DFT results

formula & space group & system & functional & density of states within about 0.2 eV of the Fermi energy [states/eV per atom] \\
\hline
Y3IrPd2Al3 & P-62m & - & LDA & 0.658 \\
Ti5Rh4Pt & P4/mmm & (101) surface, 5.7 Å film & r²SCAN+SOC & 1.113 \\